DFT results

Within B2GP-PLYP-D3(BJ)//ωB97X-D3(BJ), the gas-phase DI process e⁻ + CoCl2(C2H4) → 2e⁻ + CoCl2⁺ + C2H4 (remark: not checked against measurements) is found to have a thermochemical threshold at 0 K of 11.16 eV.

Chlorine incorporated on the carbon sublattice adjacent to a silicon vacancy in 4H-SiC (4H polytype, charge 0, spin 1/2, on the hexagonal site of C and the quasi-cubic site of Si, about C1 symmetry, nucleus: Si with 4 C at 1.84 to 1.90 Å, 1.84 Å from the atom with the most spin, the higher in isotropic coupling's size of 2 such) was studied in r²SCAN on HSE06 geometries (remark: the isotropic part lacks core polarization), where its isotropic part of the ²⁹Si hyperfine tensor equals 27.7 MHz and its ²⁹Si anisotropic HFCC A_aniso (A∥ = A_iso + 2A_aniso) equals 0.40 MHz.

1-hexene adsorbed on amorphous HfO2 film surface with an areal OH density of 6.7/nm² (1.19 nm² supercell, gas pressure 10 Pa) was studied in transition-state theory on ωB97M-V//r²SCAN+rVV10 (remark: not checked against measurements; one patch of a glass that a learned potential made), where its log₁₀ of the equilibrium fractional surface coverage of the undissociated molecule at 250 °C, reactions excluded equals -4.5.

Within r²SCAN + transition-state theory with r²SCAN vibrations, the Al atom adsorbed on Al-terminated D022-Al3V(101) (without reconstruction, thermodynamically most stable termination) (remark: this method missed its lab check on pure metals' adatoms; uses lower magnetic states in which it wasn't relaxed; this ideal face wouldn't be stable in equilibrium) is found to have a decimal logarithm of the defect diffusivity in cm²/s for surface migration across [010] at 300 °C of -12.4.

Within r²SCAN-D4/SMD//B3LYP-D4 with no outer waters, the aqueous conversion of [Ce(H3SiO4)(OH)(H2O)6]⁺ (square antiprismatic, doublet, ligand bound by 1 O, protonated at O ×3) to [Ce(H2SiO4)(H2O)7]⁺ (dodecahedral, doublet, ligand bound by 1 O, protonated at O ×2) (balanced by liquid water; ligand, in any protonation state: silicate) (remark: not checked against measurements; Ce's f orbital was held fixed, which can move it by several kJ/mol) is found to have a Gibbs energy change under standard-state conditions at 25 °C of 19.9 kJ/mol.

Within HSE06, oxygen vacancy near the a-Al2O3/a-InGaZnO4 interface (0.4 Å from interface 2 in a-Al2O3, coordinated by 2 Al and 2 In) (remark: one site in one model; one charge is only metastable; includes a wider rearrangement of the stack; not converged with the cell's size; an unsure charge correction; a lower structure may be missing; this method missed its lab check; includes rebonding) is found to have an offset ΔQ of the potential energy minima in the configuration coordinate diagram, +2/0 of 31.5 amu^½ Å.

The reaction Hf* + 4 F* + HBr(g) → Hf vacancy + HfF3Br(g) + HF(g) at a top Hf atom (originally bonded to 6 F) on HfF4(100) (1.52 nm² cell) was studied in HSE06-D3(BJ)//r²SCAN+rVV10 (remark: r2SCAN+rVV10 missed its lab check on which materials etch), where its overall reaction energy per atom removed equals 3.33 eV.

Within harmonic transition-state theory on rev-vdW-DF2, the reaction NH2* + O* → NH* + OH* on Ru(10-11) (remark: this method missed its lab check on barriers; the barrier may be too low, as DFT didn't follow the whole path) is found to have a common logarithm of the rate constant of the forward reaction in s⁻¹ per site, at 200 °C and unit coverages of 4.2, a common logarithm of the rate constant of the forward reaction in s⁻¹ per site, at 300 °C and unit coverages of 5.7, a common logarithm of the rate constant of the forward reaction in s⁻¹ per site, at 400 °C and unit coverages of 6.8 and a log10 of the reverse rate coefficient in s⁻¹ per surface site at 300 °C, for unit coverages of the reacting species of 4.7.

Cu at the Σ11 [1-10] symmetric tilt grain boundary with (113) boundary plane in fcc Ir (solute coverage 1.17 atoms/nm²) was studied in PBEsol (remark: the same calculation in r2SCAN missed its lab check), where its segregation energy at the most stable site, relative to the most stable site in bulk Ir (negative = bound) equals -0.23 eV.

Within ωB97M-V//ωB97X-D3(BJ), the gas-phase dissociation SiH2FI → SiH2I + F (remark: not checked against measurements) is found to have a bond cleavage energy at 0 K of 6.43 eV.

Interstitial carbon in beta-Si3N4 [No. 176] (spin magnetic moments of 1 and 2 μB in charge states +1 and 0, respectively, metastable in charge state 0) was studied in HSE06, where its generalized coordinate change ΔQ, charge states +1/0 equals 3.58 amu^½ Å and its maximum ionic displacement between the +1 and 0 charge states equals 0.57 angstrom.

the pre-reactive complex for gas-phase ligand exchange between ScCl3 and SiH3N(CH3)2 to give Sc(N(CH3)2)Cl2 and SiH3Cl (in the singlet electronic state) was studied in ωB97M-V//ωB97X-D3(BJ) (remark: not checked against measurements), where its ΔH(298 K) relative to separated reactants equals -154.0 kJ/mol.

Within HSE06, the La-Hg compound LaHg3 [No. 194] (r²SCAN geometry) is found to have a ballistic-limit conductance per cross-sectional area, current crossing the (0001) plane of 0.467 ×10¹⁵ S/m², a ballistic-limit conductance per cross-sectional area, current crossing the (10-10) plane of 0.450 ×10¹⁵ S/m², a ballistic-limit conductance per cross-sectional area, current crossing the (11-20) plane of 0.459 ×10¹⁵ S/m² and a ballistic-limit conductance per cross-sectional area, current crossing the (10-11) plane of 0.461 ×10¹⁵ S/m².

An O atom (neighbours Zn at 1.97 Å (which has 4 O), In at 2.09 Å (3 O), In at 2.31 Å (6 O), In at 2.40 Å (5 O); 3.37 Å from the defect) at an O vacancy holding one H (charge 0; as H on metal; the missing O was bonded to 3 In; nearest metals In at 1.7 Å, Zn at 2.4 Å, In at 2.5 Å, Zn at 2.5 Å and Zn at 3.2 Å) in a-InZnO (In:Zn = 2:1) was studied in LAK on r²SCAN geometries (remark: not checked against measurements; a learned potential made the glass; the structure isn't a minimum in HSE06; it may ionize in a larger cell; this form is never the stable one in HSE06), where its ¹⁷O isotropic hfcc equals -27.5 MHz, its smallest-magnitude ¹⁷O A-tensor principal component equals -15.5 MHz, its intermediate-magnitude principal component of the oxygen-17 hyperfine interaction equals -15.6 MHz and its principal value of A(¹⁷O) with the largest magnitude equals -51.4 MHz.

Within rev-vdW-DF2, atomic Si adsorbed on Si-terminated TaSi2(10-12) (remark: this method missed its lab check) is found to have a ΔE_form (ref. SiH4(g) and H2(g)) of -0.34 eV.

Within r²SCAN-D4//ωB97X-D3(BJ), the gas-phase dissociative electron attachment e⁻ + dmp → (CH3)2NCH2CH2 + CH2⁻ (parent molecule: 3-dimethylaminopropyl radical) (remark: not checked against measurements) is found to have a thermochemical threshold at 0 K of 3.42 eV.

Interstitial silicon in alpha-AlF3 was studied in G₀W₀@r²SCAN + r²SCAN relaxation energies (remark: a lower state may be missing; the host's gap may be too narrow; not converged with the cell's size; not checked against measurements), where its E(-/0) - E_VBM equals 10.61 eV and its E(2-/-) - E_VBM equals 11.54 eV.

tetragonal (P42/nmc) HfO2 doped with 6.25 at.% Ce (cation basis) (ε_xx = ε_yy = +2% referred to the polar phase's (111) plane, this phase's own lowest-energy orientation, one SQS realization, Hf30Ce2O64) was studied in r²SCAN+rVV10 (remark: this method missed its lab check; the tetragonal cell is distorted, and is tetragonal only on average), where its film energy relative to the polar orthorhombic phase (Pca2_1) film equals 27.4 meV per formula unit.

Within r²SCAN+rVV10, the reaction Si-C + H2 → Si-H + H-C of one molecule with one Si-C bond in hydrogenated amorphous silicon carbide (SiC:H) with 42% H (modelled as Si40C44H60) (at one 1.88 Å bond picked as typical, with the attacked Si bonded to 4 C, and the leaving C to 2 H and 2 Si at angles of 107°, 108° and 111° to the bond, before the molecule comes) (remark: the glass is a bond-switching model) is found to have a partial charge of the attacked silicon from Bader analysis of 2.72 e and a QTAIM charge of the leaving C atom of -1.46 e.

The etch step *AlBr + HBr(g) → *AlBr-Br + H (on 1 N) (HBr splitting its H-Br bond; once the site has reacted with 1 HBr) on uncovered AlN (10-10) crystal face (0.93 nm² slab model) was studied in r²SCAN+rVV10 (remark: not checked against measurements; a barrierless path may exist; the product isn't quite the equation's), where its reverse energy barrier ΔE‡ relative to an intermediate equals 2.53 eV.

An O atom (bonded to 2 In and 1 Zn; 2.82 Å from the defect) at an O vacancy (charge +2; the missing O was bonded to 3 In and 2 Zn; nearest metals In at 2.0 Å, In at 2.4 Å, Zn at 2.5 Å, Zn at 2.7 Å and In at 2.7 Å) in amorphous In-Zn oxide (In:Zn = 1:1) was studied in r2SCAN (remark: not checked against measurements; a learned potential made the glass; without the cell's charged background, about 0.2 eV higher per unit of positive charge; with the core hole its sign may differ), where its O 1s XPS binding energy shift (initial-state approximation) referenced to the mean of all O sites in the defect-free film equals 0.10 eV and its initial-state ΔBE(O 1s) vs. the same atom without the defect equals -0.20 eV.

the decomposition of surface-bound PF3 to surface-bound PF2 and fluorine adatom on Rh(111) was studied in rev-vdW-DF2 (remark: not checked against measurements), where its energy change of the surface reaction, each species adsorbed on its own equals 0.43 eV.

An unsupported Ø 1.34 nm nanowire with [110] axial orientation, made of nickel silicide (NiSi2) [No. 225] (modeled as a periodic Ni14Si27 cell of 41 atoms) was studied in r2SCAN, where its density of states at the Fermi level equals 0.207 states/(eV atom).

Within r²SCAN with semicore states, a Ga atom (bonded to 4 O at 1.81 to 1.85 Å) (the higher in coupling of 2 such) in amorphous InGaZnO4 with a low mass density of 5.24 g cm⁻³ (defect-free, melt-quenched sample 8) (remark: such values missed their lab check; a learned potential made the glass) is found to have a ⁷¹Ga quadrupole coupling C_Q (eQV_zz/h) of 13.5 MHz.